Computed values

a mean-field microkinetic model on r2SCAN+rVV10//rev-vdW-DF2 (worse than guessing on published processes) gives Ni thermal ALD process Ni(CH2CHCH2)2/O2/NH3 on Ni(111) (doses: 10 Pa for 2 s then 100 Pa for 10 s then 100 Pa for 10 s, with 5 s purges) (remark: this model missed its lab check; the model has no sink for the precursor's carbon, so any that stays limits growth; saturation is unsure, as dense layers rebuild the surface; unlimited, CVD-like growth from an endless supply of gas, with solid C favoured) a net Ni growth per cycle at 400 °C of 4.2 atoms/nm². rev-vdW-DF2 gives Al(C2H5)2F adsorbed on Al/Ru-terminated RuAl(110) a change in zero-point energy upon adsorption of -0.01 eV, a sum of net atomic Bader charges over the adsorbate of 0.06 e, an adsorbate-induced work function change, one adsorbate per 1.01 nm² of -0.40 eV and a highest-frequency harmonic mode of the adsorbate of 3003 cm-1. r2SCAN+rVV10 predicts that a Cl atom (bonded to Si, and to Ni of the surface) of intact adsorbed SiMe2Cl2 on bare NiSi(010), in the setting Pnma, whose b is the shortest axis (coverage 0.89 per nm²) (remark: the thin slab distorts; the surface is metastable, as it has a lower form; at best metastable, as a reacted form is lower) has a Cl-Si bond distance of 2.09 angstrom, an adsorbate–surface Cl–Ni bond length of 2.48 angstrom and a vertical offset Δz from the highest non-H atom of the pre-adsorption surface of 2.5 angstrom. r2SCAN meta-GGA predicts that cubic PtAl2 in #225 (fluorite-type structure, in shear on (001) along [110], other stresses relaxed) has a relative volume change at 1.4% shear strain of 0.0 %, a relative volume change at 3.5% shear strain of 0.0 % and a relative volume change at 7% shear strain of -0.1 %. rev-vdW-DF2 gives the band of the in-plane vibration of H bonded to three Ru (the higher in wavenumber of 2 such; one mode per cell) at the reacting site after the step Pt(MeCp)Me3 → C9H15Pt* + H* (Pt(MeCp)Me3 dissociates at a C-H bond of the ring's methyl) on Ru(0001), with a quarter layer of O in hcp hollows (2×2) (1.0 nm² cell) (remark: not checked against measurements; the product may have lower forms) an out-of-plane IR intensity per cell of 0.0 km/mol. r2SCAN with a full core hole predicts that an O atom (neighbours Ga at 1.87 Å (which has 4 O), Zn at 1.91 Å (3 O), Zn at 2.07 Å (4 O), Zn at 2.10 Å (4 O); 2.84 Å from the defect) at an O vacancy (charge +2; the missing O was bonded to 4 Zn; nearest metals Zn at 1.9 Å, Zn at 2.4 Å, Zn at 2.7 Å, Zn at 2.8 Å and Ga at 3.1 Å) in amorphous GaZnO_x (Ga/Zn = 1/5) (1 eV broadening, energy scale calibrated to ZnO's measured peak) (remark: such values missed their lab check; a learned potential made the glass; includes a lasting rearrangement of the glass) has an oxygen K-edge photoabsorption onset (defined by σ reaching 0.25 Mb) of 532.03 eV, a center of gravity of the O K-edge absorption from 528 to 548 eV of 538.66 eV, an energy of the 1st of 2 peaks in the oxygen K-edge X-ray absorption spectrum of 535.3 eV and an O K-edge NEXAFS peak energy (2nd peak out of 2) of 537.2 eV. LDA on PBEsol geometries gives randomly distributed substitutional Si on Al sites in cubic IrAl in #221 (11.8 per 100 lattice sites, or 24% of the Al sites) (remark: a cell changed shape, which a film might not allow) a N(EF) of 0.24 states/(eV atom). HSE06 on r2SCAN geometries predicts that an O atom (bonded to 2 Ga and 1 Zn at 1.85 to 1.95 Å) in amorphous GaZnO_x (Ga/Zn = 1/2) (defect-free, quenched sample 7) (remark: such values missed their lab check; a learned potential made the glass) has a ¹⁷O NMR quadrupolar coupling parameter C_Q of 6.20 MHz. r2SCAN meta-GGA predicts that an O atom (bonded to 1 In and 3 Zn; 3.02 Å from the defect) at an O vacancy (charge 0; the missing O was bonded to 1 In and 3 Zn; nearest metals Zn at 1.6 Å, Zn at 1.8 Å, Zn at 1.8 Å, In at 2.6 Å and Zn at 3.1 Å) in amorphous InZnO_x (In/Zn = 1/3) (remark: such values missed their lab check; a learned potential made the glass) has a ¹⁷O NMR quadrupolar coupling parameter C_Q of 2.63 MHz and an EFG asymmetry parameter η of 0.74. r2SCAN+rVV10 with HSE06 band edges gives the Al_i defect in monoclinic As2Se3 in #14 (remark: a lower state may be missing; a further charge may be stable) a lower end of the stable charge-state range of -1 e. HSE06 on r2SCAN geometries predicts that a Ga atom (bonded to 5 O; to 4 O without the defect; 2.46 Å from the defect) at interstitial H (charge -1; as a hydroxyl; nearest metals Ga at 2.5 Å, Zn at 2.7 Å, Ga at 2.8 Å, Zn at 2.9 Å and In at 2.9 Å) in non-crystalline In–Ga–Zn oxide with [In]:[Ga]:[Zn] = 1:3:6 (remark: such values missed their lab check; a learned potential made the glass; metals trap two of the electrons, and in HSE06 such forms are almost never as stable as charge +1; includes a lasting rearrangement of the glass) has a C_Q(⁷¹Ga) of -12.1 MHz. HSE06//r2SCAN+rVV10 predicts that the reaction O(g) → O(surface) on diamond(111), with one H on each top C atom, after adsorbing 1.1 O per nm² (0.88 nm² cell) (remark: r2SCAN+rVV10 missed its lab check on metals) has an integral reaction energy at this coverage, averaged from zero coverage of -4.25 eV. LAK on r2SCAN geometries predicts that β-Ga2O3 (space group C2/m) doped with 6.3×10²⁰ cm⁻³ Nb substituting for 1.67% of the Ga (periodic array of neutral dopants, site beside 6 O, at the undoped r2SCAN lattice, site symmetry m, no spin-orbit coupling) (remark: not checked against measurements; dopant states pin the Fermi level, so the carrier count is an estimate) has a dopant-induced VB edge shift (host-core reference) of -0.028 eV, a spectral weight PKm(k) of the valence band edge state of 98 %, a fraction of the valence band edge state on niobium of 0.0 %, a valence band edge spin splitting (minority minus majority) of 0.001 eV, a ΔEC on doping (host-core aligned) of 0.035 eV and a Bloch spectral weight of the CB edge of 97 %. DD-PBE0 on HSE06 geometries gives C on O's site next to Ti on Hf's site in monoclinic HfO2 in P21/c (charge +1, spin 1/2, on the O site with 3 Hf at a mean 2.08 Å, about C1 symmetry, nucleus: Hf with 6 O at 2.03 to 2.24 Å and 1 C at 2.68 Å, 2.68 Å from the atom with the most spin) (remark: hardly checked against measurements for such a metal; this charge is never the stable one; the isotropic part lacks core polarization) a ¹⁷⁷Hf Fermi contact hyperfine interaction of 10.6 MHz and an axial part (A∥ − A_iso)/2 of the ¹⁷⁷Hf hyperfine tensor of 1.73 MHz. r2SCAN+rVV10 predicts that a rearranged form of amorphous SiO2 with free OH, after adsorbing 2.8 HCl per nm² (1.45 nm² cell) (remark: a rebuilt layer, which a real surface needn't reach; from a provisional projection; one patch of a glass that a learned potential made) has a ⟨ICOHP⟩ of intact Si–O back bonds, before modification, surface Si sites taking up 1 added Cl of -8.80 eV and a mean ICOHP per intact Si–O back bond in the modified surface, surface Si carrying 1 added Cl of -8.84 eV. rev-vdW-DF2 on r2SCAN+rVV10 geometries predicts that one Nb atom on free-standing monolayer 1T-TiS2 with one S vacancy in the upper face (remark: not checked against measurements; assumes that the spin changes freely; a lower state that displaces an atom of the sheet isn't counted; a site away from the opening is lower) has an activation energy for penetration of the sheet from its lowest-energy site of 1.52 eV. rev-vdW-DF2//r2SCAN+rVV10 gives the reaction SiH3(NiPr2) → SiH3* + NiPr2* (dissociative adsorption) on bare InP film surface, (110) orientation (1.47 nm² cell) (remark: r2SCAN+rVV10 missed its lab check on barriers; a lower path may exist) an activation energy with respect to the adsorbed reactant of 1.17 eV, an ETS − E(separated reactants) of 0.47 eV, a reverse activation energy of 0.73 eV and an overall energy barrier (largest rise from any state to a later one) of 1.17 eV. LAK on r2SCAN geometries gives β-Ga2O3 (space group C2/m) doped with 6.3×10²⁰ cm⁻³ S substituting for 1.11% of the O (periodic array of neutral dopants, site beside 3 Ga (1 of them tetrahedral), at the undoped r2SCAN lattice, no spin-orbit coupling) (remark: not checked against measurements) a doping shift ΔEv of the lowest-energy component of the split VB edge of -0.034 eV, a spectral weight of the lowest sublevel of the split valence band edge of 71 %, a doping-induced shift of the second-lowest VBM-derived level of 0.372 eV and a spectral weight of the second-lowest sublevel of the split valence band edge of 15 %. r2SCAN on HSE06 geometries predicts that F on O's site next to Hf on Zr's site in monoclinic ZrO2 in P21/c (charge 0, spin 1/2, on the O site with 3 Zr at a mean 2.09 Å, about C1 symmetry, nucleus: Zr with 7 O at 2.07 to 2.26 Å, 3.39 Å from the atom with the most spin) (remark: hardly checked against measurements for such a metal; the orbital term is left out, and may be large; the isotropic part lacks core polarization; in a test radical the isotropic part was over 25% off the all-electron value) has a b(⁹¹Zr) (axial hf coupling, A∥ = a + 2b) of 1.13 MHz. r2SCAN meta-GGA gives rock salt AlN with Li on 4.17% of the cation sites and Ta on 4.17% of the cation sites (stress-free, one quasi-random Al44Li2Ta2N48 cell) (remark: not checked against measurements) an a-axis length of 4.069 angstrom. rev-vdW-DF2 gives bond cleavage in Mo(NH3)P(PF3)* yielding Mo(NH3)(PF3)* and P* on the Mo/N-terminated (001) facet of β-phase Mo2N (remark: this method puts whole depositions too far uphill) a ΔE of reaction with adsorbates at infinite separation of 0.49 eV. binary-encounter-Bethe (BEB) theory on G0W0 levels//ωB97X-D3(BJ) predicts that gaseous SnO (name: tin monoxide) (remark: this method missed its lab check) has a total electron-impact ionization cross section at the peak of 6.14 Å². r2SCAN+rVV10 predicts that the reaction Si-C + H2S → Si-SH + H-C of one molecule with one Si-C bond in amorphous SiOCN with 11 at.% H (Si40O40N18C10H14 model) (at one 1.98 Å bond picked for a low transition state and for a low product, with the attacked Si bonded to 2 O, 1 N and 1 C, and the leaving C to 2 H and 2 Si at angles of 97°, 109° and 140° to the bond, at the transition state) (remark: the glass is a bond-switching model) has a Bader effective charge of the Si being attacked of 2.92 e, a net atomic charge of the leaving C from Bader analysis of -1.17 e, a Bader charge on the S atom of the molecule of -0.33 e and a q_Bader(transferred H) of 0.28 e. RPBE//rev-vdW-DF2 gives the reaction ZrCp2Cl2* + SiCl3* → ZrCp2Cl* + SiCl4* on Si-terminated ZrSi2(021) (axes c < a < b) an activation barrier with respect to the separately adsorbed reactants of 1.45 eV.